Computed values

Hf3ZrH4 [Cmmm]
functional: r²SCAN
density: 10.43 g/cm³
energy above competing phases: 5 meV/atom
cohesive energy: 4.72 eV/atom
states at Fermi level: 0.37 per eV per atom

TlAg$_2$Ra [Cmcm, No. 63]
functional: r²SCAN
density: 8.77 g/cm³
cohesive energy: 2.53 eV/atom
states at Fermi level: 0.481 per eV per atom

Rb$_4$Br [P$\bar{3}$m1, No. 164]
functional: optB86b-vdW
density: 2.08 g/cm³
energy above competing phases: 47 meV/atom
states at Fermi level: 0.60 per eV per atom

ZrCuN$_2$ [P6$_3$/mmc, No. 194]
functional: r²SCAN
density: 5.49 g/cm³
states at Fermi level: 0.462 per eV per atom

CsBr$_2$Cl (cesium dibromochloride) [R3m, No. 160]
functional: r2SCAN+rVV10
density: 4.01 g/cm³
energy above competing phases: 14 meV/atom
cohesive energy: 2.48 eV/atom

NbLi$_3$OCl$_5$ [Cmmm, No. 65]
functional: r2SCAN+rVV10
density: 2.77 g/cm³
energy above competing phases: 41 meV/atom
cohesive energy: 4.19 eV/atom

MgCuAsSe$_4$ [I$\bar{4}$, No. 82]
functional: r2SCAN+rVV10
density: 4.77 g/cm³
energy above competing phases: 92 meV/atom
cohesive energy: 3.27 eV/atom

Heusler InNi$_2$Sc
functional: GGA-PBEsol
density: 7.79 g/cm³
states at Fermi level: 0.60 per eV per atom

NiAsP [Cc, No. 9]
functional: r²SCAN
density: 5.63 g/cm³
energy above competing phases: 79 meV/atom
cohesive energy: 3.91 eV/atom

Ta$_2$NaRbO$_6$ [R3m, No. 160]
functional: LDA
density: 7.60 g/cm³

Ti$_2$Be$_3$N$_4$ [P$\bar{6}$m2, No. 187]
functional: r2SCAN+rVV10
density: 4.09 g/cm³
energy above competing phases: 123 meV/atom
cohesive energy: 6.00 eV/atom
states at Fermi level: 0.20 per eV per atom

Sr3Rh4Sn4 [I-43m]
functional: r²SCAN
density: 7.15 g/cm³
energy above competing phases: -28 meV/atom
cohesive energy: 4.36 eV/atom
states at Fermi level: 0.45 per eV per atom

antiperovskite Na$_3$HSe
functional: r2SCAN+rVV10
density: 2.76 g/cm³
cohesive energy: 2.54 eV/atom

Ba2TiSi2O8 [P4bm]
functional: GGA-PBEsol
density: 4.47 g/cm³
lab value: density = 4.43 g/cm³ (fresnoite)

NbCoTe$_2$ [Cmce, No. 64]
functional: r2SCAN+rVV10
density: 7.44 g/cm³
cohesive energy: 4.57 eV/atom
states at Fermi level: 0.54 per eV per atom

AgSbO$_3$ (silver antimonate) [R$\bar{3}$c, No. 167]
functional: r²SCAN
density: 7.75 g/cm³
energy above competing phases: 87 meV/atom
cohesive energy: 3.85 eV/atom

SnCsI$_2$Cl [Pnma, No. 62]
functional: r2SCAN+rVV10
density: 4.47 g/cm³
energy above competing phases: 20 meV/atom
cohesive energy: 2.96 eV/atom

BaBe4As3 [P4/mmm]
functional: r²SCAN
density: 4.76 g/cm³
energy above competing phases: 147 meV/atom
cohesive energy: 3.62 eV/atom
states at Fermi level: 0.15 per eV per atom

BrF$_3$ (bromine trifluoride) [P2$_1$2$_1$2$_1$, No. 19]
functional: r2SCAN+D4
density: 3.60 g/cm³

IrRhLu$_2$ [Amm2, No. 38]
functional: r²SCAN
density: 13.50 g/cm³
energy above competing phases: 180 meV/atom
cohesive energy: 6.16 eV/atom
states at Fermi level: 0.16 per eV per atom

Tl2CaO4 [Cmc21], no spin
functional: r²SCAN
density: 8.77 g/cm³
cohesive energy: 4.01 eV/atom

Bi$_2$YLi$_3$Se$_2$S$_4$ [C2/m, No. 12]
functional: r2SCAN+D4
density: 5.15 g/cm³
energy above competing phases: 13 meV/atom

BaSeO$_3$ (barium selenite) [Pm$\bar{3}$m, No. 221]
functional: r2SCAN+rVV10
density: 6.47 g/cm³
energy above competing phases: 406 meV/atom
cohesive energy: 4.41 eV/atom
states at Fermi level: 0.03 per eV per atom

Ir$_2$La$_3$C$_2$I$_2$ [Immm, No. 71]
functional: r2SCAN+rVV10
density: 8.08 g/cm³
cohesive energy: 6.07 eV/atom
states at Fermi level: 0.35 per eV per atom